Computed values

Task: estimate the PBE0-D3(BJ) result for the gas-phase reaction WO2I2 → WOI2 + O (remark: not checked against measurements).
Answer: reaction enthalpy for bond cleavage at 298 K 653.3 kJ mol⁻¹ and molar reaction entropy Δ_rS_m at 298 K and 1 bar 158 J/(mol K)

Q: What does ωB97M-V//PBE0-D3(BJ) give for the gas-phase reaction GeH3(NCO) → GeH3 + NCO (remark: not checked against measurements)?
A: The reaction enthalpy for bond cleavage at 298 K is 401.3 kJ mol⁻¹, the Gibbs free energy of reaction at 298 K and 1 bar is 359 kJ mol⁻¹, the Gibbs free energy of reaction at 500 K and 1 bar is 328 kJ mol⁻¹ and the Gibbs free energy of reaction at 700 K and 1 bar is 297 kJ mol⁻¹.

Task: estimate the r²SCAN-D4//PBE0-D3(BJ) result for the gas-phase reaction Co(C5Me5)2 → Co(C5Me5) + C5Me5 (remark: not checked against measurements; a ground state's spin is unsure).
Answer: reaction enthalpy for bond cleavage at 298 K 407.2 kJ mol⁻¹

Q: What does ωB97M(2)//PBE0-D3(BJ) give for the gas-phase reaction Zn(NH2)(NMe2) → Zn(NH2) + NMe2 (remark: not checked against measurements)?
A: The reaction enthalpy for bond cleavage at 298 K is 299.6 kJ mol⁻¹.

Q: What does ωB97M(2)//PBE0-D3(BJ) give for the gas-phase reaction Rh(Me-amd)(cod) → Rh(Me-amd) + cod (Me-amd: N,N'-dimethylacetamidinato, cod: 1,5-cyclooctadiene) (remark: not checked against measurements; a ground state's spin is unsure)?
A: The reaction enthalpy for bond cleavage at 298 K is 399.5 kJ mol⁻¹.

Q: What does CCSD(T)//PBE0-D3(BJ) give for the gas-phase reaction CH2 → CH + H?
A: The reaction enthalpy for bond cleavage at 298 K is 417.8 kJ mol⁻¹.

Task: estimate the ωB97M(2)//PBE0-D3(BJ) result for the gas-phase reaction GaCl2(NEtMe) → GaCl2 + NEtMe (remark: not checked against measurements).
Answer: reaction enthalpy for bond cleavage at 298 K 318.8 kJ mol⁻¹

Q: What does ωB97M-V//PBE0-D3(BJ) give for the gas-phase reaction SiCl3(dmp) → SiCl3 + dmp (dmp: 3-dimethylaminopropyl) (remark: not checked against measurements)?
A: The reaction enthalpy for bond cleavage at 298 K is 394.8 kJ mol⁻¹, the Gibbs free energy of reaction at 298 K and 1 bar is 331 kJ mol⁻¹, the Gibbs free energy of reaction at 500 K and 1 bar is 286 kJ mol⁻¹ and the Gibbs free energy of reaction at 700 K and 1 bar is 241 kJ mol⁻¹.

Q: What does CCSD(T)//PBE0-D3(BJ) give for the gas-phase reaction HfPh(OMe)3 → Hf(OMe)3 + Ph (remark: not checked against measurements)?
A: The reaction enthalpy for bond cleavage at 298 K is 364.3 kJ mol⁻¹.

Task: estimate the PBE0-D3(BJ) result for the gas-phase reaction WF(OH)5 → WF(OH)4 + OH (remark: not checked against measurements).
Answer: reaction enthalpy for bond cleavage at 298 K 330.6 kJ mol⁻¹ and molar reaction entropy Δ_rS_m at 298 K and 1 bar 155 J/(mol K)

Q: What does r²SCAN-D4//PBE0-D3(BJ) give for the gas-phase reaction Te(nPr)Cl → TeCl + nPr (remark: spin-orbit coupling is treated only roughly)?
A: The reaction enthalpy for bond cleavage at 298 K is 196.2 kJ mol⁻¹.

Task: estimate the ωB97M(2)//PBE0-D3(BJ) result for the gas-phase reaction Ni(iPrCp)2 → Ni(iPrCp) + iPrCp (remark: not checked against measurements).
Answer: reaction enthalpy for bond cleavage at 298 K 373.7 kJ mol⁻¹